Relaxed structures from a DFT study of a Si dangling bond (backed by three Si, a centre of the Pb family) near the interface of SiO2 on Si(001) (model 3)

They can include metastable forms and reference structures, such as a clean host or a free molecule. Learned potentials proposed many of the starting structures, and made any amorphous part.

A reaction's end (FH7O69Si133), relaxed in r2SCAN:
210
Lattice="10.8886 0 0 0 10.8886 0 0.5359 0.1607 30.0152" pbc="T T T"
O 2.813 8.192 0.142
O 8.321 2.706 0.237
Si 4.402 4.109 0.631
Si 1.658 7.102 0.596
Si 3.934 9.314 0.617
Si 1.29 1.288 0.712
Si 9.143 9.1 0.739
Si 7.25 1.564 0.766
Si 9.435 3.776 0.823
Si 7.455 7.378 0.76
Si 2.819 5.412 1.841
Si 5.58 8.21 1.934
Si 2.835 0.035 1.962
Si 8.327 5.52 1.961
Si 0.094 8.209 1.962
Si 5.68 2.773 2.052
Si 8.302 10.846 2.089
Si 0.046 2.62 2.169
Si 4.232 1.386 3.323
Si 1.492 4.088 3.316
Si 4.224 6.763 3.254
Si 1.46 9.569 3.34
Si 6.989 4.165 3.394
Si 9.719 6.791 3.371
Si 6.844 9.566 3.402
Si 9.633 1.267 3.512
Si 2.856 8.154 4.629
Si 2.86 2.739 4.686
Si 0.167 5.434 4.731
Si 5.561 5.47 4.716
Si 8.283 8.168 4.684
Si 5.537 0.041 4.759
Si 8.297 2.738 4.754
Si 0.149 10.848 4.809
Si 1.507 1.376 6.086
Si 6.919 1.393 6.105
Si 4.213 4.095 6.071
Si 9.686 4.076 6.094
Si 1.524 6.815 6.06
Si 6.933 6.824 6.076
Si 4.179 9.518 6.056
Si 9.634 9.495 6.104
Si 8.301 5.442 7.422
Si 2.866 5.458 7.442
Si 0.134 8.145 7.431
Si 5.562 8.186 7.431
Si 2.843 10.884 7.434
Si 8.29 10.899 7.447
Si 0.144 2.716 7.46
Si 5.566 2.748 7.45
Si 4.203 1.371 8.779
Si 9.656 1.36 8.824
Si 1.51 4.081 8.803
Si 6.948 4.094 8.806
Si 4.224 6.82 8.817
Si 9.67 6.783 8.788
Si 1.478 9.523 8.793
Si 6.914 9.549 8.803
Si 8.289 8.151 10.113
Si 2.875 2.726 10.164
Si 8.292 2.732 10.186
Si 11.027 5.423 10.153
Si 5.599 5.454 10.168
Si 2.843 8.184 10.17
Si 5.548 10.93 10.151
Si 11.023 10.875 10.17
Si 1.52 1.352 11.513
Si 6.879 1.398 11.539
Si 4.248 4.087 11.53
Si 9.678 4.087 11.544
Si 1.501 6.772 11.513
Si 6.964 6.812 11.528
Si 9.63 9.493 11.481
Si 4.192 9.585 11.52
Si 10.959 8.087 12.827
Si 5.581 8.216 12.812
Si 8.222 10.841 12.793
Si 11.062 2.706 12.858
Si 2.909 5.448 12.885
Si 8.323 5.453 12.919
Si 2.853 10.924 12.946
Si 5.566 2.776 12.982
Si 9.598 1.31 14.061
Si 1.432 9.432 14.125
Si 1.568 4.052 14.226
Si 4.279 6.885 14.202
Si 6.905 9.52 14.238
Si 6.97 4.161 14.346
Si 9.665 6.789 14.332
Si 4.211 1.407 14.377
Si 10.881 10.748 15.38
Si 8.381 2.674 15.528
Si 2.818 8.173 15.517
Si 11.108 5.389 15.59
Si 8.26 8.189 15.645
Si 5.762 5.76 15.658
Si 5.604 10.893 15.651
Si 3.054 2.971 15.756
O 1.053 0.891 16.091
Si 10.108 3.649 16.785
Si 7.268 1.148 16.919
Si 4.216 4.629 16.874
Si 1.791 6.566 16.896
Si 4.007 9.652 16.858
Si 9.403 9.756 16.903
Si 0.822 2.012 17.234
O 2.338 2.605 17.247
Si 6.887 7.154 17.26
O 3.012 5.609 17.432
O 8.354 10.911 17.442
H 3.101 10.659 17.461
O 6.744 1.995 18.215
O 4.995 4.001 18.16
H 9.7 4.024 18.152
O 1.061 7.195 18.209
O 9.996 9.001 18.239
Si 5.344 8.565 18.395
O 11.217 1.208 18.557
Si 6.299 3.397 18.888
O 7.537 4.457 18.905
O 9.537 6.434 18.926
Si 10.601 7.665 18.945
Si 7.958 6.027 19.12
O 5.956 9.842 19.252
O 4.782 7.516 19.537
F 2.82 9.618 19.757
Si 10.908 1.234 20.135
H 2.144 10.181 20.104
O 5.85 3.094 20.395
O 9.328 1.166 20.501
O 10.994 8.094 20.459
O 0.676 2.573 20.711
O 7.714 6.322 20.716
Si 5.628 10.396 20.744
O 0.688 10.734 20.73
O 4.633 0.778 20.822
O 3.26 2.966 21.024
Si 4.562 7.663 21.141
Si 4.718 2.336 21.256
O 1.579 4.954 21.42
Si 10.886 9.396 21.403
O 7.02 10.924 21.362
O 3.038 7.254 21.501
Si 8.573 0.26 21.629
Si 1.79 3.339 21.591
O 4.982 9.169 21.59
O 9.322 9.712 21.65
O 5.502 6.641 21.971
Si 7.006 6.101 22.164
Si 2.332 6.064 22.33
O 7.004 4.542 22.634
O 5.211 2.53 22.789
O 0.764 9.153 22.791
O 8.747 0.974 23.058
O 1.54 2.811 23.094
O 3.469 5.227 23.122
O 7.709 6.96 23.349
O 1.347 6.686 23.445
Si 6.216 3.504 23.61
H 1.993 3.227 23.835
Si 0.661 8.048 23.968
O 10.016 7.725 24.265
Si 8.092 1.205 24.511
O 7.214 2.564 24.465
O 5.358 4.38 24.67
Si 3.927 5.115 24.657
Si 8.571 7.203 24.697
O 7.186 10.796 24.914
O 2.764 4.192 25.321
O 4.035 6.574 25.329
O 1.353 8.614 25.293
O 9.323 1.42 25.536
O 8.706 5.799 25.51
O 7.945 8.353 25.662
O 5.431 8.828 25.723
H 2.831 10.591 25.85
Si 6.88 9.549 25.916
O 0.758 2.687 26.161
Si 4.538 7.658 26.424
Si 2.145 9.437 26.439
Si 2.039 3.559 26.619
Si 10.158 2.231 26.65
O 9.352 3.603 26.985
Si 8.964 5.182 26.986
O 3.245 8.398 27.064
O 3.116 2.603 27.347
O 5.285 4.146 27.418
O 6.935 10.175 27.417
O 5.398 6.828 27.529
O 1.636 4.782 27.586
O 1.099 9.967 27.555
O 5.38 1.438 27.73
O 10.183 6.025 27.677
O 7.601 5.356 27.83
O 10.356 1.195 27.888
Si 4.572 2.808 28.015
Si 6.017 5.439 28.098
Si 6.155 0.222 28.485
Si 0.576 5.527 28.548
Si 11.025 10.768 28.579
O 9.916 9.74 29.177
O 1.369 6.729 29.283
H 7.705 7.301 29.342
O 5.097 10.182 29.289
O 7.213 0.919 29.48
O 4.425 3.097 29.603
O 10.906 4.446 29.602
H 2.344 2.387 29.729
O 5.76 5.353 29.703
O 0.957 0.333 29.892

A reaction's end (FH7O69Si133), relaxed in r2SCAN:
210
Lattice="10.8886 0 0 0 10.8886 0 0.5359 0.1607 30.0152" pbc="T T T"
O 2.814 8.194 0.143
O 8.322 2.709 0.234
Si 4.406 4.11 0.626
Si 1.659 7.102 0.595
Si 3.933 9.316 0.618
Si 1.291 1.29 0.711
Si 9.143 9.104 0.732
Si 7.25 1.568 0.763
Si 9.439 3.777 0.82
Si 7.455 7.381 0.754
Si 2.821 5.412 1.837
Si 5.579 8.21 1.932
Si 2.834 0.037 1.963
Si 8.328 5.522 1.955
Si 0.093 8.21 1.958
Si 5.68 2.776 2.051
Si 8.3 10.847 2.086
Si 0.044 2.619 2.169
Si 4.229 1.39 3.322
Si 1.489 4.089 3.313
Si 4.222 6.764 3.252
Si 1.457 9.57 3.338
Si 6.988 4.169 3.391
Si 9.716 6.794 3.368
Si 6.841 9.568 3.4
Si 9.629 1.268 3.51
Si 2.852 8.154 4.625
Si 2.856 2.741 4.685
Si 0.163 5.436 4.728
Si 5.558 5.472 4.713
Si 8.279 8.17 4.683
Si 5.532 0.043 4.758
Si 8.292 2.74 4.751
Si 0.143 10.849 4.808
Si 1.5 1.379 6.083
Si 6.914 1.396 6.103
Si 4.209 4.098 6.069
Si 9.68 4.078 6.091
Si 1.52 6.817 6.058
Si 6.928 6.826 6.075
Si 4.172 9.518 6.054
Si 9.629 9.498 6.104
Si 5.56 2.75 7.448
Si 8.294 5.443 7.42
Si 2.86 5.46 7.441
Si 11.017 8.146 7.429
Si 5.555 8.187 7.43
Si 2.833 10.884 7.43
Si 8.283 10.901 7.445
Si 0.135 2.718 7.459
Si 4.194 1.371 8.771
Si 9.646 1.363 8.825
Si 1.501 4.084 8.799
Si 6.939 4.098 8.806
Si 4.216 6.822 8.818
Si 9.664 6.784 8.784
Si 1.466 9.527 8.795
Si 6.905 9.552 8.8
Si 8.282 8.152 10.106
Si 5.537 10.932 10.146
Si 2.864 2.722 10.155
Si 8.28 2.734 10.188
Si 11.02 5.426 10.15
Si 5.588 5.455 10.171
Si 2.834 8.189 10.168
Si 11.007 10.877 10.174
Si 1.511 1.354 11.511
Si 6.859 1.401 11.539
Si 4.233 4.078 11.524
Si 9.67 4.09 11.542
Si 1.491 6.78 11.509
Si 6.958 6.818 11.525
Si 9.607 9.495 11.486
Si 4.183 9.59 11.521
Si 10.948 8.095 12.825
Si 5.577 8.225 12.811
Si 8.187 10.838 12.799
Si 11.052 2.707 12.855
Si 2.895 5.444 12.87
Si 8.315 5.457 12.915
Si 2.844 10.929 12.947
Si 5.544 2.771 12.988
Si 9.585 1.299 14.043
Si 1.425 9.439 14.124
Si 1.552 4.064 14.22
Si 4.289 6.863 14.177
Si 6.957 4.159 14.332
Si 9.654 6.799 14.328
Si 6.865 9.531 14.269
Si 4.18 1.415 14.399
Si 10.879 10.762 15.379
Si 8.365 2.666 15.499
Si 2.804 8.126 15.472
Si 11.083 5.388 15.59
Si 8.264 8.209 15.645
Si 5.767 5.759 15.654
Si 5.549 10.902 15.71
Si 3.027 2.997 15.765
O 1.022 0.964 16.038
Si 10.059 3.66 16.774
Si 7.269 1.162 16.921
Si 4.223 4.638 16.883
Si 1.781 6.552 16.884
Si 3.967 9.551 16.874
Si 9.41 9.771 16.913
Si 0.773 2.033 17.228
O 2.272 2.67 17.243
Si 6.914 7.146 17.258
O 3.015 5.619 17.433
O 8.342 10.913 17.436
F 2.833 10.408 17.643
H 9.625 4.052 18.125
O 6.819 2.048 18.214
O 5.031 4.048 18.169
O 1.072 7.225 18.186
O 9.987 9.011 18.249
H 3.915 1.597 18.326
H 4.556 1.24 18.425
Si 5.356 8.526 18.407
O 11.169 1.203 18.527
Si 6.318 3.419 18.909
O 7.545 4.486 18.977
O 9.562 6.451 18.951
Si 10.623 7.688 18.953
Si 7.984 6.051 19.152
O 5.904 9.838 19.259
O 4.783 7.484 19.548
Si 10.921 1.208 20.121
O 5.845 3.062 20.397
O 9.335 1.14 20.498
O 11.057 8.113 20.452
O 0.674 2.575 20.665
O 7.732 6.38 20.739
O 0.719 10.755 20.733
Si 5.646 10.361 20.782
O 4.667 0.742 20.923
O 3.263 2.932 21.032
Si 4.565 7.616 21.155
Si 4.724 2.318 21.283
O 1.585 4.932 21.406
Si 10.969 9.422 21.401
O 7.067 10.816 21.369
O 3.034 7.227 21.488
Si 8.614 0.223 21.635
Si 1.782 3.313 21.57
O 4.947 9.134 21.586
O 9.395 9.696 21.689
O 5.506 6.606 21.985
Si 7.027 6.107 22.18
Si 2.324 6.039 22.325
O 7.045 4.543 22.632
O 5.221 2.556 22.808
O 0.841 9.145 22.791
O 8.737 0.975 23.052
O 1.512 2.794 23.075
O 3.468 5.215 23.12
O 1.338 6.662 23.437
O 7.694 6.975 23.374
Si 6.241 3.522 23.616
H 1.986 3.191 23.812
Si 0.677 8.04 23.957
O 10.02 7.746 24.231
Si 8.098 1.21 24.509
O 7.228 2.575 24.475
O 5.388 4.418 24.663
Si 3.938 5.12 24.652
Si 8.588 7.222 24.7
O 7.189 10.804 24.92
O 2.791 4.181 25.323
O 4.027 6.583 25.32
O 1.353 8.574 25.307
O 9.334 1.419 25.53
O 8.734 5.815 25.509
O 7.973 8.37 25.674
O 5.45 8.821 25.713
H 2.811 10.581 25.819
Si 6.892 9.553 25.919
O 0.768 2.689 26.148
Si 4.545 7.66 26.415
Si 2.144 9.427 26.43
Si 10.169 2.233 26.641
Si 2.046 3.559 26.614
O 9.365 3.608 26.976
Si 8.973 5.186 26.982
O 3.262 8.411 27.061
O 3.111 2.6 27.357
O 5.284 4.14 27.413
O 6.935 10.174 27.422
O 5.4 6.822 27.519
O 1.634 4.785 27.573
O 1.104 9.965 27.55
O 5.378 1.435 27.726
O 10.182 6.028 27.691
O 7.602 5.35 27.816
O 10.368 1.2 27.881
Si 4.571 2.805 28.014
Si 6.019 5.434 28.088
Si 6.155 0.223 28.485
Si 0.581 5.526 28.547
Si 11.033 10.771 28.571
O 9.92 9.748 29.172
O 1.377 6.726 29.28
H 7.701 7.303 29.337
O 5.098 10.186 29.293
O 7.212 0.925 29.478
O 4.431 3.095 29.603
O 10.918 4.441 29.603
H 2.347 2.398 29.738
O 5.763 5.351 29.695
O 0.966 0.335 29.884

A reaction's end (FH7O69Si133), relaxed in r2SCAN:
210
Lattice="10.8886 0 0 0 10.8886 0 0.5359 0.1607 30.0152" pbc="T T T"
O 2.813 8.196 0.142
O 8.322 2.711 0.235
Si 4.408 4.112 0.627
Si 1.658 7.104 0.594
Si 3.933 9.318 0.617
Si 1.292 1.294 0.712
Si 9.144 9.107 0.732
Si 7.25 1.57 0.764
Si 9.439 3.779 0.819
Si 7.456 7.383 0.754
Si 2.82 5.413 1.837
Si 5.58 8.212 1.932
Si 2.835 0.039 1.962
Si 8.328 5.525 1.955
Si 0.093 8.213 1.959
Si 5.682 2.778 2.053
Si 8.3 10.849 2.087
Si 0.044 2.622 2.169
Si 4.231 1.391 3.322
Si 1.49 4.09 3.313
Si 4.223 6.765 3.251
Si 1.458 9.572 3.338
Si 6.99 4.171 3.392
Si 9.717 6.795 3.368
Si 6.842 9.569 3.4
Si 9.63 1.27 3.511
Si 2.854 8.155 4.626
Si 2.857 2.742 4.686
Si 0.164 5.437 4.728
Si 5.559 5.473 4.714
Si 8.28 8.171 4.683
Si 5.533 0.044 4.758
Si 8.294 2.741 4.752
Si 0.145 10.85 4.808
Si 1.502 1.379 6.084
Si 6.916 1.396 6.103
Si 4.211 4.098 6.069
Si 9.682 4.079 6.092
Si 1.521 6.818 6.058
Si 6.929 6.827 6.075
Si 4.174 9.519 6.054
Si 9.631 9.498 6.103
Si 5.562 2.751 7.448
Si 8.296 5.443 7.421
Si 2.862 5.46 7.44
Si 11.019 8.147 7.429
Si 5.557 8.188 7.43
Si 2.835 10.884 7.432
Si 8.285 10.901 7.445
Si 0.138 2.719 7.459
Si 4.198 1.371 8.772
Si 9.649 1.363 8.825
Si 1.504 4.083 8.799
Si 6.941 4.098 8.807
Si 4.217 6.823 8.818
Si 9.666 6.785 8.785
Si 1.468 9.527 8.796
Si 6.908 9.552 8.801
Si 8.284 8.151 10.107
Si 5.54 10.932 10.148
Si 2.868 2.722 10.155
Si 8.284 2.733 10.188
Si 11.022 5.425 10.15
Si 5.59 5.457 10.171
Si 2.835 8.188 10.17
Si 11.009 10.876 10.175
Si 1.515 1.353 11.509
Si 6.867 1.399 11.54
Si 4.236 4.08 11.524
Si 9.672 4.09 11.542
Si 1.491 6.777 11.512
Si 6.959 6.819 11.525
Si 9.61 9.493 11.486
Si 4.186 9.589 11.52
Si 10.948 8.092 12.828
Si 5.579 8.225 12.812
Si 8.193 10.834 12.802
Si 11.055 2.703 12.853
Si 2.9 5.444 12.874
Si 8.316 5.457 12.914
Si 2.845 10.926 12.946
Si 5.552 2.775 12.983
Si 9.593 1.297 14.045
Si 1.431 9.429 14.126
Si 1.543 4.068 14.222
Si 4.285 6.869 14.181
Si 6.963 4.16 14.336
Si 9.647 6.8 14.331
Si 6.864 9.535 14.271
Si 4.193 1.412 14.386
Si 10.88 10.748 15.378
Si 8.366 2.656 15.499
Si 2.819 8.139 15.486
Si 11.082 5.396 15.593
Si 3.043 3.004 15.738
Si 5.771 5.768 15.652
Si 8.249 8.202 15.65
Si 5.551 10.906 15.709
O 1.037 0.928 16.066
Si 10.062 3.659 16.773
Si 7.264 1.157 16.927
Si 4.23 4.648 16.879
Si 1.784 6.561 16.883
Si 3.955 9.599 16.878
Si 9.403 9.761 16.911
Si 0.765 2.023 17.226
O 2.3 2.625 17.251
Si 6.895 7.156 17.275
O 3.004 5.607 17.427
O 8.344 10.91 17.435
H 2.92 10.437 17.53
H 3.389 1.909 18.13
H 9.635 4.026 18.134
O 6.839 2.055 18.212
O 5.029 4.059 18.168
O 1.071 7.223 18.188
O 9.99 9.007 18.246
Si 5.33 8.55 18.406
O 11.195 1.204 18.542
F 4.135 1.437 18.497
Si 6.305 3.406 18.912
O 9.556 6.442 18.936
O 7.53 4.484 18.983
Si 10.617 7.679 18.952
Si 7.977 6.046 19.152
O 5.903 9.834 19.276
O 4.737 7.497 19.529
Si 10.924 1.198 20.136
O 5.839 3.044 20.399
O 9.338 1.122 20.497
O 11.048 8.102 20.452
O 0.669 2.563 20.688
O 7.748 6.383 20.742
O 0.725 10.739 20.731
Si 5.644 10.347 20.801
O 4.668 0.716 21.008
O 3.256 2.918 21.034
Si 4.553 7.601 21.142
Si 4.718 2.304 21.29
O 1.581 4.919 21.418
Si 10.973 9.408 21.406
O 7.075 10.794 21.376
O 3.023 7.218 21.493
Si 8.615 0.211 21.642
Si 1.783 3.302 21.588
O 4.957 9.106 21.595
O 9.405 9.69 21.706
O 5.497 6.571 21.945
Si 7.023 6.102 22.172
Si 2.319 6.029 22.334
O 7.058 4.541 22.629
O 5.208 2.58 22.813
O 0.852 9.129 22.792
O 8.739 0.976 23.052
O 1.52 2.785 23.093
O 3.468 5.21 23.127
O 1.333 6.647 23.449
O 7.663 6.981 23.376
Si 6.243 3.53 23.614
H 2.002 3.182 23.826
Si 0.667 8.027 23.959
O 10.004 7.739 24.205
Si 8.098 1.213 24.508
O 7.227 2.578 24.473
O 5.402 4.436 24.666
Si 3.944 5.122 24.657
Si 8.574 7.223 24.691
O 7.188 10.809 24.921
O 2.806 4.177 25.333
O 4.023 6.588 25.32
O 1.325 8.558 25.319
O 9.334 1.423 25.529
O 8.728 5.819 25.504
O 7.972 8.374 25.67
O 5.449 8.826 25.717
H 2.791 10.571 25.791
Si 6.891 9.557 25.918
O 0.768 2.694 26.15
Si 4.541 7.665 26.415
Si 2.131 9.424 26.423
Si 10.167 2.239 26.64
Si 2.048 3.561 26.619
O 9.363 3.613 26.973
Si 8.969 5.19 26.978
O 3.255 8.416 27.056
O 3.106 2.6 27.369
O 5.278 4.143 27.415
O 6.938 10.177 27.422
O 5.392 6.825 27.521
O 1.102 9.973 27.548
O 1.633 4.791 27.573
O 5.377 1.437 27.727
O 10.179 6.031 27.688
O 7.597 5.355 27.811
O 10.365 1.207 27.882
Si 4.569 2.805 28.018
Si 6.015 5.437 28.087
Si 6.155 0.225 28.485
Si 0.577 5.53 28.545
Si 11.031 10.778 28.57
O 9.921 9.753 29.173
O 1.373 6.73 29.281
H 7.703 7.303 29.337
O 5.098 10.186 29.292
O 7.21 0.927 29.48
O 4.436 3.093 29.608
O 10.916 4.445 29.601
H 2.35 2.403 29.742
O 5.764 5.354 29.695
O 0.967 0.341 29.883

A reaction's end (FH7O69Si133), relaxed in r2SCAN:
210
Lattice="10.8886 0 0 0 10.8886 0 0.5359 0.1607 30.0152" pbc="T T T"
O 2.815 8.193 0.144
O 8.322 2.706 0.236
Si 4.401 4.107 0.627
Si 1.66 7.101 0.598
Si 3.935 9.315 0.618
Si 1.289 1.286 0.71
Si 9.143 9.099 0.738
Si 7.251 1.563 0.762
Si 9.437 3.774 0.824
Si 7.454 7.378 0.76
Si 2.82 5.411 1.841
Si 5.58 8.21 1.935
Si 2.835 0.036 1.962
Si 5.679 2.772 2.048
Si 8.327 5.52 1.959
Si 0.095 8.208 1.962
Si 8.302 10.846 2.087
Si 0.046 2.618 2.17
Si 4.231 1.388 3.322
Si 1.49 4.088 3.315
Si 4.223 6.764 3.255
Si 1.459 9.57 3.339
Si 6.986 4.166 3.392
Si 9.717 6.792 3.37
Si 6.843 9.568 3.401
Si 9.631 1.267 3.512
Si 2.855 8.156 4.629
Si 2.859 2.741 4.686
Si 0.165 5.436 4.731
Si 5.56 5.472 4.715
Si 8.282 8.17 4.684
Si 5.535 0.044 4.758
Si 8.294 2.74 4.753
Si 0.147 10.85 4.809
Si 1.504 1.38 6.085
Si 6.917 1.396 6.105
Si 4.211 4.098 6.07
Si 9.683 4.079 6.093
Si 1.522 6.818 6.06
Si 6.931 6.827 6.076
Si 4.177 9.521 6.056
Si 9.632 9.498 6.105
Si 5.563 2.752 7.45
Si 8.299 5.446 7.422
Si 2.864 5.462 7.442
Si 0.132 8.148 7.431
Si 5.561 8.189 7.431
Si 2.841 10.889 7.432
Si 8.288 10.903 7.447
Si 0.141 2.721 7.46
Si 4.198 1.378 8.778
Si 9.653 1.366 8.824
Si 1.506 4.087 8.803
Si 6.944 4.099 8.805
Si 4.221 6.824 8.818
Si 9.668 6.788 8.789
Si 1.475 9.529 8.792
Si 6.911 9.554 8.803
Si 8.287 8.157 10.113
Si 5.543 10.936 10.148
Si 2.871 2.733 10.165
Si 8.288 2.738 10.186
Si 11.025 5.431 10.154
Si 5.596 5.458 10.169
Si 2.841 8.19 10.168
Si 11.021 10.882 10.169
Si 1.515 1.361 11.515
Si 6.87 1.405 11.537
Si 4.243 4.093 11.534
Si 9.675 4.093 11.543
Si 1.5 6.781 11.513
Si 6.961 6.818 11.527
Si 9.628 9.501 11.481
Si 4.189 9.593 11.519
Si 10.961 8.099 12.828
Si 5.577 8.224 12.81
Si 8.215 10.849 12.787
Si 11.056 2.714 12.86
Si 2.905 5.458 12.888
Si 8.321 5.46 12.918
Si 2.851 10.933 12.946
Si 5.559 2.778 12.986
Si 9.586 1.318 14.057
Si 1.429 9.45 14.13
Si 1.563 4.061 14.226
Si 4.279 6.896 14.205
Si 6.904 9.523 14.233
Si 6.965 4.166 14.342
Si 9.666 6.8 14.326
Si 4.199 1.415 14.387
Si 10.877 10.77 15.38
Si 8.378 2.686 15.529
Si 2.808 8.182 15.522
Si 11.101 5.398 15.589
Si 8.272 8.204 15.639
Si 5.612 10.903 15.65
Si 5.761 5.763 15.654
Si 3.039 2.982 15.766
O 1.031 0.949 16.057
Si 10.097 3.667 16.788
Si 7.271 1.16 16.922
Si 4.212 4.637 16.874
Si 1.783 6.57 16.897
Si 4.047 9.625 16.862
Si 9.408 9.772 16.908
Si 0.806 2.028 17.242
Si 6.916 7.139 17.246
O 2.313 2.644 17.254
O 3.013 5.626 17.432
O 8.348 10.917 17.442
F 3.093 10.711 17.585
H 9.677 4.057 18.145
O 6.736 2 18.216
O 4.998 4.016 18.157
O 1.062 7.207 18.213
O 9.987 9.002 18.237
Si 5.385 8.534 18.404
O 11.174 1.21 18.539
Si 6.293 3.402 18.892
O 7.535 4.456 18.919
O 9.545 6.442 18.95
Si 10.603 7.68 18.958
Si 7.97 6.022 19.132
O 5.965 9.831 19.254
O 4.825 7.488 19.551
H 2.601 8.937 19.638
H 2.67 9.674 19.693
Si 10.89 1.241 20.127
O 5.827 3.099 20.393
O 9.299 1.183 20.49
O 11.017 8.123 20.458
O 0.644 2.61 20.664
O 7.708 6.321 20.722
Si 5.637 10.397 20.744
O 4.633 0.77 20.794
O 0.662 10.787 20.762
O 3.238 2.949 21.023
Si 4.698 2.327 21.247
Si 4.585 7.646 21.155
O 1.581 4.963 21.397
Si 10.908 9.438 21.397
O 7.019 10.91 21.38
O 3.054 7.241 21.48
Si 8.58 0.258 21.624
Si 1.761 3.342 21.564
O 4.947 9.176 21.567
O 9.326 9.71 21.644
O 5.521 6.654 22.012
Si 7.022 6.09 22.179
Si 2.331 6.062 22.317
O 7 4.529 22.634
O 5.2 2.515 22.779
O 0.77 9.168 22.793
O 8.752 0.97 23.057
O 1.488 2.826 23.068
O 3.466 5.225 23.113
O 1.351 6.696 23.426
O 7.738 6.942 23.356
Si 6.206 3.487 23.603
H 1.957 3.223 23.809
Si 0.672 8.059 23.96
O 10.033 7.73 24.283
Si 8.092 1.197 24.507
O 7.202 2.548 24.46
Si 3.921 5.109 24.649
O 5.348 4.365 24.661
Si 8.591 7.199 24.707
O 7.193 10.783 24.912
O 2.754 4.19 25.313
O 4.036 6.566 25.325
O 1.378 8.615 25.285
O 9.317 1.42 25.538
O 8.723 5.792 25.517
O 7.951 8.343 25.669
O 5.436 8.818 25.715
Si 6.885 9.54 25.915
H 2.843 10.595 25.866
O 0.758 2.681 26.158
Si 4.542 7.65 26.419
Si 2.156 9.434 26.439
Si 2.037 3.556 26.613
Si 10.159 2.225 26.65
O 9.359 3.598 26.996
Si 8.971 5.176 26.994
O 3.254 8.393 27.065
O 3.119 2.603 27.339
O 5.291 4.14 27.415
O 6.933 10.168 27.416
O 5.404 6.822 27.524
O 1.636 4.776 27.584
O 1.103 9.956 27.555
O 5.38 1.434 27.729
O 10.185 6.022 27.69
O 7.605 5.351 27.834
O 10.36 1.187 27.885
Si 4.573 2.805 28.01
Si 6.021 5.434 28.096
Si 6.156 0.219 28.482
Si 0.581 5.523 28.552
Si 11.03 10.761 28.576
O 9.919 9.736 29.176
O 1.377 6.724 29.283
H 7.702 7.302 29.342
O 5.099 10.182 29.291
O 7.216 0.917 29.476
O 4.423 3.097 29.599
O 10.916 4.442 29.609
H 2.342 2.387 29.728
O 5.759 5.351 29.701
O 0.961 0.328 29.89
